Simulation summary

compound	symmetry	case	method	remark	ionization potential [eV]	experimental value
RhNbO4	-	thin (001)-oriented layer, approximately 13 Å thick, indexed in the unit cell of the ordered structure	TM	-	5.84	-
NaLi2LaP2 (11-20)	No. 164	10.7 Å thick layer	HISS	-	4.26	-
WMoSSe3	-	point defect In_W in a sheet, 1 of 6 replaced	r2SCAN	doubtful	5.50	-
Na2TiO3	-	(001) film, about 8 Å thick	HSEsol	-	6.08	-
RbSbS2	P-1	(010) surface, 9.2 Å film	r2SCAN	-	5.14	-
KAsF6 (11-20)	No. 166	15.0 Å thick layer	mTASK	-	10.04	-
Sn2PtS5Se	-	2D sheet	PBEsol	doubtful	6.15	-
CaSn2Te3 (11-20)	No. 164	8.9 Å thick layer	LDA	-	4.80	-
Ca2MgO3 (11-20)	No. 164	8.1 Å thick layer	sX-LDA	-	4.83	-
BeTlSbCl6	No. 143	2D sheet, 2L	LDA	doubtful	3.59	-
AuRhO2	P63/mmc	(10-10) surface, 5.3 Å film	HISS+SOC	-	5.39	-
ZrGeSeTe3	No. 36	2D sheet, 1L	r²SCAN+D3(BJ)-ATM	-	5.02	-
InSbTe2 (11-20)	No. 160	4.3 Å thick layer	PBEsol	-	4.68	-
Tl2MnGeCl6 (10-10)	No. 148	8.3 Å thick layer	LDA	not the ground state	5.80	-
In3AlN3P (11-20)	No. 156	5.3 Å thick layer	PBEsol	-	5.14	-
HfSn2S6	P-31m	sheet, 3 layers	r²SCAN+D3(BJ)	-	7.01	-
AgGaTe2 (11-20)	No. 160	11.1 Å thick layer	PBEsol+D3	-	4.83	-
In5GaTeSe5	Cm	sheet, 2 layers	r²SCAN+D3(BJ)	doubtful	5.70	-
K2CdSnS4 (001)	No. 121	10.1 Å thick layer	PBEsol	-	5.79	-
InAl4N2P3 (11-20)	No. 160	3.6 Å thick layer	LDA	-	5.74	-
Ag2InBS4 (100)	No. 82	11.1 Å thick layer	r²SCAN+D4	-	5.12	-
LiInSi2O6	C2/c	(001) surface, 7.6 Å film	HSE06	-	7.06	-
ordered WSe1.5Te0.5	No. 6	2D sheet, 1L	rev-vdW-DF2	doubtful	5.18	-
Ga4AlN3P2	C2	(100) surface, 7.7 Å film	HSE06	doubtful: the cells may differ in a second way, such as a distortion that only some of them made, so their differences needn't come from the stated change	5.96	-
InSbSe3	No. 36	2D sheet, 1L	SCAN	-	5.35	-
TlCNS (010)	No. 57	10.0 Å thick layer	HSE06	-	6.19	-
Li6UO6	R-3m	(10-11) surface, 10.3 Å film	HSEsol	-	5.78	-
Ga6Te4SeS	Cm	sheet, 2 layers	r²SCAN+D4	doubtful	5.50	-
WSSe	No. 58	2D sheet, 3L	mTASK	-	4.99	-
MgO	P63mc	(11-20) surface, 8.1 Å film	PBEsol	-	5.56	MgO (Fm-3m): ionisation energy 6.7 eV (MIES)
GaSiO3	P-31m	(10-10) surface, 8.1 Å film	HSEsol	-	8.24	-
BiSbS2I2	No. 31	2D sheet, 1L	r²SCAN+D3(BJ)	doubtful: the k-points may have missed a band edge, or a crossing of bands	5.91	-